First-principles data

Within PBEsol against the same mixture, CoMoB [Pnma, no. 62] (compare: mixture) is found to have a ΔE vs. competing-phase mixture (PBEsol) of -46 meV atom⁻¹.

Within PBEsol against the same mixture, Ni$_{3}$Hf$_{3}$Sb$_{4}$ [I$\bar{4}$3d, no. 220] (compare: mixture) is found to have a ΔE vs. competing-phase mixture (PBEsol) of -11 meV atom⁻¹.

Within PBEsol against the same mixture, Lu$_{6}$Sr$_{4}$O$_{13}$ [P2$_{1}$/m, no. 11] (compare: mixture) is found to have a ΔE vs. competing-phase mixture (PBEsol) of 23 meV atom⁻¹.

cubic K$_{2}$SiH$_{6}$ (compare: mixture) was studied in PBEsol against the same mixture, where its ΔE vs. competing-phase mixture (PBEsol) equals -80 meV atom⁻¹.

Within PBEsol against the same mixture, YAc3Te6 [R-3c] (compare: mixture) is found to have a ΔE vs. competing-phase mixture (PBEsol) of 33 meV atom⁻¹.

Within PBEsol against the same mixture, TiSi2O6 [C2] (compare: mixture) is found to have a ΔE vs. competing-phase mixture (PBEsol) of 48 meV atom⁻¹.

Sn$_{7}$In$_{2}$ [R$\bar{3}$m, no. 166] (compare: mixture) was studied in PBEsol against the same mixture, where its ΔE vs. competing-phase mixture (PBEsol) equals 1 meV atom⁻¹.

Ti$_{4}$O$_{5}$ [I4/m, no. 87] (compare: mixture) was studied in PBEsol against the same mixture, where its ΔE vs. competing-phase mixture (PBEsol) equals 28 meV atom⁻¹.

Within PBEsol against the same mixture, CoNbAs [Pnma, no. 62] (compare: mixture) is found to have a ΔE vs. competing-phase mixture (PBEsol) of -105 meV atom⁻¹.

Ti$_{3}$LiO$_{5}$ [Cm, no. 8] (compare: mixture) was studied in PBEsol against the same mixture, where its ΔE vs. competing-phase mixture (PBEsol) equals 14 meV atom⁻¹.

LiRhSiO₄ [Imma] (compare: mixture) was studied in PBEsol against the same mixture, where its ΔE vs. competing-phase mixture (PBEsol) equals 1 meV atom⁻¹.

Sn$_{4}$Pd [Ccce, no. 68] (compare: mixture) was studied in PBEsol against the same mixture, where its ΔE vs. competing-phase mixture (PBEsol) equals -28 meV atom⁻¹.